First-principles data

sulvanite-type Cu3TaSe4 in P-43m
functional: r2SCAN
remark: without LO-TO splitting
top zone-centre optical mode: 280 cm-1

Nb1 S1 Se1, two-dimensional crystal
functional: PET-OMat-S (machine-learned potential)
mean in-plane stiffness (2D Young's modulus): 62.65 N/m